Simulation summary

a-InGaZnO4 obtained at a quenching rate of 3 K ps⁻¹, Zn atom (neighbours O at 1.87, 1.87 and 2.08 Å; nearest metal Zn at 2.92 Å; 2.12 Å from the defect) at an O vacancy (charge +1; the missing O was bonded to 1 Ga and 2 Zn; nearest metals Ga at 1.8 Å, Zn at 2.1 Å, Zn at 2.1 Å, Zn at 3.2 Å and Zn at 3.5 Å); DFT (r2SCAN) (remark: a learned potential made the glass; this form is never the stable one in HSE06); s-like net spin within the atom's PAW radius: -0.001 electrons; p-projected spin density integrated over the atomic PAW sphere: 0.008 electrons; local d spin magnetization in the PAW sphere: 0.021 electrons
(0001)-oriented β-Si3N4 with 6.0 NH2 and 6.0 NH surface species per nm², loss peak (mostly the scissor of NH2 bonded to Si) in the infrared difference spectrum (after less before, reacting groups only, field normal to the surface, 20 cm-1 line width) of the step N-H* + SiMe3(NMe2) → N-SiMe2(NMe2)* + CH4, supercell cross-section 1.5 nm²; r2SCAN+rVV10 (remark: such values missed their lab check in r2SCAN+rVV10; the product may have lower forms); harmonic normal-mode frequency: 1534 cm-1